r2SCAN gives Cs2AuCuSe2 (space group No. 12) a volume of 38 Å3/atom. vdW-DF-C09 predicts that NaCuMnTeSe (space group No. 156) ((1+1) SL) (remark: doubtful: it includes the strain energy of another functional's geometry) has an E_form of -0.3 eV atom⁻¹. PBEsol gives Ba2Sr2AgAuO4F2 (space group No. 8) ((2+2) SL) (remark: doubtful) a harmonic mean of the directional hole effective masses of 5.590 m_0. optPBE-vdW predicts that HfNi2Si2 (space group No. 139) has an E_form of -0.7 eV atom⁻¹. r²SCAN+rVV10 gives Ti2SeS (space group P-6m2) (1 + 1 superlattice) a near-Fermi-level density of states (DOS, window half-width ≈ 0.4 eV) of 0.608 states/eV per atom. MACE-MPA-0 (machine-learned potential) predicts that alpha-tantalum hemicarbide (space group No. 164) has an incompressibility of 296 GPa. HSE06 gives Ba2ZnHgO4 (space group No. 11) ((2+2) SL) a median optical transition energy of 8.722 eV. PBEsol predicts that HP3-silicon disulfide has a polycrystalline shear modulus in the Voigt-Reuss-Hill approximation of 19.37 GPa, an aggregate Young's modulus Y (VRH) of 46.97 GPa, an elastic stiffness c11 of 54.78 GPa, an elastic stiffness c12 of -3.23 GPa, an elastic stiffness c13 of 26.68 GPa and an elastic stiffness c33 of 48.25 GPa.